* homogeneous gas-phase silylation step PtCl2(CO)2 + SiHCl3 → Pt(SiCl3)Cl(CO)2 + HCl: PW6B95-D3(BJ)//ωB97X-D3(BJ) (remark: not checked against measurements; a lower saddle may exist) transition-state enthalpy at 298 K (relative to the separated reactants, singlet path, step 2 of 2) 102.1 kJ/mol
* the reaction Si3H8* → SiH3SiH2* + SiH3* on Co/Si-terminated CoSi(100) precovered with 4.3 PF3 per nm², 1.17 nm² cell: harmonic transition-state theory on optB88-vdW//rev-vdW-DF2 (remark: the same calculation in rev-vdW-DF2 missed its lab check on clean surfaces' barriers; only an estimate, as no saddle converged) log10 of the forward rate constant in s⁻¹ (200 °C) -2.2, log10 of the forward rate constant in s⁻¹ (300 °C) 0.4, log10 of the forward rate constant in s⁻¹ (400 °C) 2.3, log10 of the backward rate constant in s⁻¹ (300 °C, per site at unit coverages) -0.4, log10 of the reaction probability per collision from the gas (300 °C, if the layer doesn't block it) -6.8
* monoclinic Ga2O3, complex formed by Zr on the Ga site and Ca on the Ga site, S = 1/2 center of charge +1 and roughly C1 symmetry, on one Ga site coordinated by 6 O at 2.00 Å on average and another by 6 O at 2.00 Å on average: DD-PBE0 on HSE06 geometries net spin on all the Ca atoms 0.00 electrons, net spin on all the Ga atoms -0.01 electrons, net spin on all the O atoms 1.02 electrons, net spin on all the Zr atoms 0.00 electrons
* bare (0001) surface of α-Al2O3, C atom (bonded to 3 H and N) of intact adsorbed MeNH2, at a coverage of 0.73/nm²: PBEsol ΔSCF on r2SCAN+rVV10 geometries core-level C 1s binding energy (from the vacuum level of the adsorbate-free surface, calibrated to one measured line) 291.98 eV
* BN (space group F-43m), Mg on B's site next to interstitial H, in its lowest form at each charge: DD-r2SCAN (remark: not checked against measurements) lowest principal value of the elastic dipole (positive if it expands the crystal) (charge +1, Fermi level at the valence band top) 29.0 eV, middle principal value of the elastic dipole (positive if it expands the crystal) (charge +1, Fermi level at the valence band top) 29.8 eV, highest principal value of the elastic dipole (positive if it expands the crystal) (charge +1, Fermi level at the valence band top) 34.8 eV
* low-cristobalite SiO2(101) carrying 4.9 single (Q³) SiOH groups per 100 Å², reaction O-SnMe3* + H2O → O-SnMe2(OH)* + CH4 (co-reactant's ligand exchange; following O-H* + SnMe4 → O-SnMe3* + CH4; the grafted Sn is bonded to one O of the surface), simulation box cross-sectional area: 1.63 nm2: r2SCAN+rVV10 H-C distance at the transition state (a bond that the reaction forms) 1.48 Å, Sn-O distance at the transition state (a bond that the reaction forms) 2.18 Å, O-H distance at the transition state (a bond that the reaction breaks) 1.17 Å, Sn-C distance at the transition state (a bond that the reaction breaks) 2.48 Å, lower bound on the transition state's imaginary frequency 1160 cm-1
* elementary step Ru(CH2CHCHCH2)(CO)3* → Ru(CH2CHCHCH2)(CO)2* + CO* on Ru(0001) at an H precoverage of 10.1 nm⁻², slab area 1.59 × 10⁻¹⁴ cm² per cell: optB88-vdW//rev-vdW-DF2 (remark: the same calculation in rev-vdW-DF2 missed its lab check on clean surfaces' barriers; the search may have missed a lower arrangement of the layer) energy of the transition state relative to the gas-phase reactant -2.89 eV, energy of the transition state less that on the clean surface, both relative to the gas 0.42 eV
* fluorine substituting for oxygen in amorphous indium gallium oxide with In:Ga = 3:1, site: O, original coordination: 2 Ga (1.89, 1.98 Å) + 2 In (2.15, 2.45 Å), Fermi level: CBM, reference states: ½F2 and ½O2: HSE06 (relaxed in HSE06) (remark: a learned potential made the glass; not checked against measurements; one site in one model; includes a lasting rearrangement of the glass) formation energy (charge +1) -1.10 eV
* aqueous cleavage of the Si-O bond of Si(OH)3-OPO(OH)2 (a cluster model of phosphosilicate glass) by HF2⁻ with NH4⁺, associative mechanism, 3 additional explicit waters, preformed etchant complex at 1 mol/L: ωB97M-V/SMD//B3LYP-D4 (remark: this method missed its lab check; the change with temperature is unreliable) Gibbs energy barrier at 80 °C (largest rise from the reactants or any minimum reached first) 34.3 kJ/mol, log10 of the Eyring rate per bond in s⁻¹ (80 °C, 1 mol/L of preassociated etchant) 7.8
* MFM capacitor at V = 0 (film: Pca21 HfO2 (111), both electrodes: Ru (0001)), 6 cation planes thick, hcp Ru strained to fit the film, abrupt single-domain model, polarization counted from cubic fluorite, with 1/2 O removed for each outermost cation at its top interface, polarized toward the top interface: r2SCAN+rVV10 (remark: the same calculation in HSE06 missed its lab check) electron barrier (interface that the polarization points away from) 2.00 eV, electron barrier (interface that the polarization points toward) 1.84 eV, hole barrier (interface that the polarization points away from) 2.92 eV, hole barrier (interface that the polarization points toward) 3.09 eV
* H transfer from adsorbed CH3OH to the surface, leaving adsorbed CH3O, on Rh(111) already bearing 1.9 MeCp ligands per square nanometer, slab area 1.57 × 10⁻¹⁴ cm² per cell: optB88-vdW//rev-vdW-DF2 (remark: the same calculation in rev-vdW-DF2 missed its lab check on clean surfaces' barriers; it binds differently on the clean surface; the clean surface's cell may differ in width) energy of the transition state less that on the clean surface, both relative to the gas -0.09 eV
* a-HfO2 (6.7 OH/nm²), band of the O-H stretch of OH bonded to two Hf (2 modes per cell) at the reacting site before the step O-H* + MoO2Cl2 → O-MoO2Cl* + HCl, computational cell 1.2 nm² in area: rev-vdW-DF2 (remark: such values missed their lab check in r2SCAN+rVV10; one small patch, and a learned potential made the glass) harmonic wavenumber (intensity-weighted mean) 3686 cm-1
* reaction TaO(OH)2-OTaO(OH)2 + CH3COOH (aq, Ta-O cleavage, Ta2O5 cluster model), 3 extra explicit H2O, [etchant] = 1 M, incoming ligand coordinates to the metal first: r2SCAN-D4/SMD//B3LYP-D4 (remark: this method missed its lab check; includes the metal's uptake of water; the metal may hold too few waters; forms with a further bridge, which can be much lower, were left out) Gibbs energy of the fourth transition state relative to the separated reactants (Ta-O breaks, 25 °C) -51.0 kJ/mol, Gibbs energy of the product complex relative to the separated reactants (25 °C) -68.6 kJ/mol
* polar orthorhombic (Pca21) ZrO2 with Mg on 6.25% of the cation sites and Ta on 12.5% of the cation sites, stress-free, one quasi-random Zr26Ta4Mg2O64 cell: LDA (remark: not checked against measurements) mean optical permittivity 5.50
* 4H-SiC (space group P63mc), B on C's site next to Cl on C's site, 4H polytype, charge +1, spin 1/2, on the hexagonal site of C and the quasi-cubic site of C, about Cs symmetry, nucleus: Cl with 4 Si at 2.24 to 2.49 Å, part of the defect, 2.49 Å from the atom with the most spin: DD-PBE0 on HSE06 geometries quadrupole coupling eQVzz/h of ³⁵Cl 11.9 MHz, net spin on the atom (in its Voronoi cell) 0.016 electrons
* HfZrO4 (space group Pc), Sc on Hf's site next to Ta on Hf's site, polar orthorhombic phase, Hf and Zr in alternate (001) planes, charge +1, spin 1/2, about C1 symmetry, nucleus: Hf with 7 O at 2.04 to 2.25 Å, 2.25 Å from the atom with the most spin: DD-PBE0 on HSE06 geometries (remark: the isotropic part lacks core polarization) isotropic ¹⁷⁷Hf hyperfine coupling a -14.8 MHz, axial ¹⁷⁷Hf hyperfine coupling b (A∥ = a + 2b) -0.58 MHz
* Co/InP(110) (single adatom, bare surface): PBEsol (remark: the same calculation in r2SCAN+rVV10 missed its lab check on barriers; a lower site was missed; the adatom is metastable, as it's lower once it enters or rearranges the surface; it may sink or react before it hops; it lies within the top layers, so is no ordinary adatom) hopping diffusion barrier in the easiest direction 0.318 eV
* bare monoclinic ZrO2(001), Cl atom (bonded to Zr of the surface) of reacted MoO2Cl2 (split into ClMoO2 (on O and Zr) and Cl (on Zr)), coverage 0.93 per nm²: PBEsol ΔSCF on r2SCAN+rVV10 geometries (remark: not checked against measurements; the surface is metastable, as it has a lower form; other products may be lower) core-level Cl 2p3/2 binding-energy shift (relative to Cl bonded to Mo in gaseous MoO2Cl2) -3.27 eV
* Zn4SeS3 (space group P-43m, cubic), Bi on the Se site, ordered phase of the alloy: HSE06 (remark: this charge state isn't settled) distance from the Bi atom to its nearest neighbour, S (charge +5) 2.54 Å, displacement of the Bi atom from the lattice site (charge +5) 1.85 Å, distance from the Bi atom to its nearest neighbour, Zn (charge +2) 2.86 Å, displacement of the Bi atom from the lattice site (charge +2) 0.02 Å, distance from the Bi atom to its nearest neighbour, Zn (charge +1) 2.65 Å, displacement of the Bi atom from the lattice site (charge +1) 0.07 Å
* clean Ir(111), C atom (bonded to 3 H and C; one of 3 alike) of intact adsorbed tBuOH, at a coverage of 0.98/nm²: RPBE ΔSCF on r2SCAN+rVV10 geometries (remark: not checked against measurements) core-level C 1s binding-energy shift (relative to C bonded to 3 H and C in gaseous tBuOH, after adding the adsorbate-free surface's work function) -0.75 eV
* zinc-blende ZnS (space group F-43m), S on Zn's site, charge 0, C3v symmetry, atom: the defect's S, with 3 S as neighbours: r2SCAN (remark: the structure may be metastable in r2SCAN; the structure changed as it relaxed; may depend on the cell's size and k-points) single-atom (Einstein) wavenumber (stiffest axis, with all other atoms held) 253 cm-1, single-atom (Einstein) wavenumber (middle axis, with all other atoms held) 188 cm-1, single-atom (Einstein) wavenumber (softest axis, with all other atoms held) 187 cm-1
* SiH2I2···SiHCl reactant complex on the gas-phase insertion pathway to SiH2ISiHClI, singlet spin state: r2SCAN-D4//ωB97X-D3(BJ) (remark: not checked against measurements) enthalpy at 298 K relative to the separated reactants -41.2 kJ/mol
* amorphous oxide with a metal composition of In:Ga:Zn = 2:1:1, In atom (bonded to 6 O; to 5 O without the defect; 3.57 Å from the defect) at an O vacancy with one H 2.6 Å away (charge -1; as H on metal; the missing O was bonded to 2 In and 2 Zn; the metals nearest to the vacant site are Zn at 1.6 Å, In at 1.9 Å, In at 2.1 Å, Zn at 2.5 Å and Zn at 3.5 Å): r2SCAN (remark: not checked against measurements; a learned potential made the glass; metals trap two of the electrons, and in HSE06 such forms are almost never as stable as charge +1; without the cell's charged background, about 0.2 eV higher per unit of positive charge; with the core hole its sign may differ) initial-state In 1s binding-energy shift (relative to its element's mean in the defect-free film) -0.05 eV, initial-state In 1s binding-energy shift (relative to the same atom without the defect) -0.48 eV
* Si-alloyed polar Pca2₁ Hf0.25Zr0.75O2 with Si on 3.12% of cation sites, no applied stress, random alloy modelled by one Zr24Hf7SiO64 SQS, single-domain, axis convention: 1 the longest axis, 3 parallel to P on the fluorite-referenced branch: LDA (remark: not checked against measurements) elastic constant C44 83 GPa, elastic constant C55 83 GPa, elastic constant C66 121 GPa